Calculated properties

According to vdW-DF2, F$_2$ on H-covered Ru(0001) (θ_H = 1 ML, fcc hollows) (coverage 0.99 per nm², reacted: split into HF (with H from the surface, unbound) and F (on Ru), 1 F-F bond opened) has a min. d(F–H), adsorbate F to surface H of 0.95 angstrom.